| formula | symmetry | case | expt. | theory | remark | specific surface energy [J m⁻²] |
|---|---|---|---|---|---|---|
| β-tin(IV) nitride | - | (0001) surface, t_film = 5.2 Å | - | PBEsol | - | 1.71 |
| Ru | Fm-3m | (001) surface, 3.7 Å film | - | LDA | - | 3.52 |
| Mg2Pt3O8 | #166 | (0001) surface, t_film = 4.8 Å | - | PBEsol | - | 0.81 |
| ordered NiGe0.5Si0.5 | #11 | (010) surface, t_film = 6.8 Å | - | PW91 | doubtful: it includes the strain energy of another functional's geometry | 1.55 |
| Ta3CN2 | #38 | (010) surface, t_film = 9.2 Å | - | PBEsol | - | 3.50 |
| WSiO4 | #109 | (110) surface, t_film = 4.3 Å | - | r2SCAN | - | 0.96 |
| zincblende gallium(III) nitride | - | (110) surface, t_film = 11.3 Å | - | PBEsol+D3(BJ) | doubtful: it includes the strain energy of another functional's geometry | 2.51 |
| Pd4Au3Ag2In3 | #44 | (010) surface, t_film = 6.3 Å | - | PBE | - | 0.94 |
| TaGeC2 | #186 | (10-10) surface, t_film = 8.4 Å | - | PET-OMAD-S (machine-learned potential) | - | 1.59 |
| CoNi2Al3 | P-3m1 | (10-10) surface, 14.0 Å film | - | LDA | doubtful: it includes the strain energy of another functional's geometry | 2.38 |
| Ti4Al2CN | #164 | (10-10) surface, t_film = 10.4 Å | - | PBEsol | - | 2.82 |
| In2GaAs2Sb | #156 | (11-20) surface, t_film = 6.5 Å | - | WC | doubtful: it includes the strain energy of another functional's geometry | 0.49 |
| L12 Ni3Fe | #221 | (111) surface, t_film = 8.2 Å | - | WC | doubtful: it includes the strain energy of another functional's geometry | 2.34 |
| wurtzite gallium(III) arsenide | - | (11-20) surface, t_film = 8.0 Å | GaAs (F-43m): surface energy 0.76 J/m² (single crystal, (110) face, double cantilever beam) | bond-order (force field) | - | 1.08 |
| Y3Ru | #62 | (100) surface, t_film = 7.2 Å | - | CHGNet 0.3.0 (machine-learned potential) | - | 0.71 |
| NaGdO2 | I41/amd | (001) surface, 5.3 Å film | - | PBE | - | 0.66 |